With HSE, we obtain for a two-dimensional (2D) nanosheet of Bi2InSbS2Te4 (remark: doubtful) an ionization energy of 5.62 eV.